Calculated properties

SnHf2S3Se3 [#156], In_{Sn} center, 1 in 4 by r²SCAN+D3(BJ) => substitution energy E_sub 0.46 eV
In3Ga3Al2As8 [Cm], Be substituting for Al (site 1 of 2), 1 in 6 by HSE06 (remark: doubtful: it includes the strain energy of another functional's geometry) => substitution energy E_sub 1.71 eV
CuAl2O4 [Fddd], Ge substituting for Cu, 1 in 4 by optB88-vdW (remark: doubtful: it includes the strain energy of another functional's geometry) => substitution energy E_sub -2.21 eV
Al3Ga4InP8 [#6], Sn_{Ga} center (site 3 of 3), 1 in 8 by MS0 (remark: doubtful: it includes the strain energy of another functional's geometry) => substitution energy E_sub 2.00 eV
ordered NaBr0.2I0.8 [#139], Te_{I} center (site 2 of 2), 1 in 12 by r²SCAN => substitution energy E_sub 2.57 eV
RhRu3Y4 [#123], Ag_{Ru} center (site 2 of 3), 1 in 12 by MACE-MPA-0 (machine-learned potential) => substitution energy E_sub -0.51 eV
Al2Zr3O [#213], N_{O} center, 1 in 4 by r²SCAN+D3(BJ)-ATM => substitution energy E_sub 2.03 eV
ZnCd4Se2Te3 [#5], As_{Te} center (site 3 of 3), 1 in 9 by HSE06 (remark: doubtful: it includes the strain energy of another functional's geometry) => substitution energy E_sub 1.89 eV